Calculations on W(110) in contact with LiTaO3(10−10) with r²SCAN+rVV10 with HSE06 band edges yield an electron injection barrier of 1.02 eV.
Calculations on Ni(001) on MgO(110) (rock salt structure) with r²SCAN+rVV10 with HSE06 band edges yield an electron injection barrier of 3.16 eV.
With r²SCAN+rVV10 with HSE06 band edges, we obtain for Cr(110) in contact with LaPO4(010) an electron injection barrier of 2.93 eV.
With r²SCAN+rVV10 with HSE06 band edges, we obtain for cubic ScSe(100) deposited on antifluorite K2S(111) (remark: this method failed a lab check: a barrier's change between two metals on one substrate) an electron injection barrier of 2.31 eV and a hole injection barrier of 1.05 eV.
With r²SCAN+rVV10 with HSE06 band edges, we obtain for monolayer MoSSe (S side down) on Tl(0001) (remark: this method failed a lab check: a barrier's change between two contacts, against spectra) an electron injection barrier of 0.176 eV and a hole injection barrier of 1.77 eV.
With r²SCAN+rVV10 with HSE06 band edges, we obtain for hexagonal Sr(0001) deposited on cubic BAs(110) (remark: this method failed a lab check: a barrier's change between two metals on one substrate) an electron injection barrier of 1.31 eV and a hole injection barrier of 0.444 eV.
With r²SCAN+rVV10 with HSE06 band edges, we obtain for 1L-PdSe2 in contact with TiS2 (remark: this method failed a lab check: a barrier's change between two contacts, against spectra) an electron injection barrier of 1.76 eV and a hole injection barrier of 0.484 eV.
With r²SCAN+rVV10 with HSE06 band edges, we obtain for fcc Cu(111) deposited on trigonal MgO2H2(0001) (remark: this method failed a lab check: a barrier's change between two metals on one substrate) an electron injection barrier of 4.67 eV and a hole injection barrier of 1.87 eV.
With r²SCAN+rVV10 with HSE06 band edges, we obtain for hexagonal V2AlC(0001) deposited on cubic C(111) (remark: this method failed a lab check: a barrier's change between two metals on one substrate) an electron injection barrier of 4.39 eV and a hole injection barrier of 0.914 eV.
Calculations on an a-Al0.9Y0.1O1.5/4H-SiC stack with r²SCAN with hybrid band edges (remark: a learned potential made the glass; this method failed a lab check: barrier for electrons) yield an electron injection barrier of 0.929 eV.
Calculations on Ir(001) on Hf-ended SrHfO3(101) (orthorhombic perovskite structure) with r²SCAN+rVV10 with HSE06 band edges yield an electron injection barrier of 3.13 eV.
With r²SCAN+rVV10 with HSE06 band edges, we obtain for B2 TiTc(110) deposited on cubic ZnS(110) (remark: this method failed a lab check: a barrier's change between two metals on one substrate) an electron injection barrier of 0.959 eV and a hole injection barrier of 2.44 eV.
Calculations on the In/BP(001) contact with r²SCAN with HSE06 band edges (remark: this method failed a lab check: a barrier's change between two contacts on one III–V crystal; this method failed a lab check: a barrier's change between two nitrides or other such compounds on Si or Ge) yield an electron injection barrier of 1.06 eV and a hole injection barrier of 0.888 eV.
With r²SCAN+rVV10 with HSE06 band edges, we obtain for P4/mmm PdHg(101) on R-3m BaTiF6(01-12) (remark: this method failed a lab check: a barrier's change between two metals on one substrate) an electron injection barrier of 0.923 eV and a hole injection barrier of 5.72 eV.
Calculations on Fm-3m Ir(111) on Fm-3m CdO(100) with r²SCAN+rVV10 with HSE06 band edges (remark: this method failed a lab check: a barrier's change between two metals on one substrate) yield an electron injection barrier of -0.839 eV and a hole injection barrier of 1.72 eV.
With r²SCAN+rVV10 with HSE06 band edges, we obtain for rhombohedral Sb(0001) deposited on hexagonal GaN(11-20) (remark: this method failed a lab check: a barrier's change between two metals on one substrate) an electron injection barrier of 1.57 eV and a hole injection barrier of 1.63 eV.
Calculations on the Ti5Ge3/ZnSe(001) contact with r²SCAN with HSE06 band edges (remark: this method failed a lab check: a barrier's change between two contacts on one III–V crystal; this method failed a lab check: a barrier's change between two nitrides or other such compounds on Si or Ge) yield an electron injection barrier of 0.861 eV and a hole injection barrier of 1.43 eV.
With r²SCAN+rVV10 with HSE06 band edges, we obtain for rhombohedral Sb(0001) deposited on tetragonal PbF4(001) (remark: this method failed a lab check: a barrier's change between two metals on one substrate) an electron injection barrier of -0.0980 eV and a hole injection barrier of 3.85 eV.
Calculations on orthorhombic FeAl3Si2(001) deposited on cubic BaSnO3(110), fit 2 with r²SCAN+rVV10 with HSE06 band edges (remark: this method failed a lab check: a barrier's change between two metals on one substrate) yield an electron injection barrier of -0.822 eV and a hole injection barrier of 3.41 eV.
Calculations on Fm-3m LaBi(100) on P4/nmm PbClF(001) with r²SCAN+rVV10 with HSE06 band edges (remark: this method failed a lab check: a barrier's change between two metals on one substrate) yield an electron injection barrier of 0.276 eV and a hole injection barrier of 4.01 eV.
With r²SCAN+rVV10 with HSE06 band edges, we obtain for tetragonal Pd4Se(110) deposited on tetragonal SnO2(101), fit 2 (remark: this method failed a lab check: a barrier's change between two metals on one substrate) an electron injection barrier of 0.172 eV and a hole injection barrier of 2.68 eV.
Calculations on the Eu/BP(110) contact with r²SCAN with HSE06 band edges (remark: this method failed a lab check: a barrier's change between two contacts on one III–V crystal; this method failed a lab check: a barrier's change between two nitrides or other such compounds on Si or Ge) yield an electron injection barrier of 1.14 eV and a hole injection barrier of 0.808 eV.
With r²SCAN+rVV10 with HSE06 band edges, we obtain for cubic ScSe(100) deposited on rock-salt NiO(100) (remark: this method failed a lab check: a barrier's change between two metals on one substrate) an electron injection barrier of 2.43 eV and a hole injection barrier of 2.20 eV.
With r²SCAN+rVV10 with HSE06 band edges, we obtain for Pt(001) in contact with MgAl2O4(001) an electron injection barrier of 3.53 eV.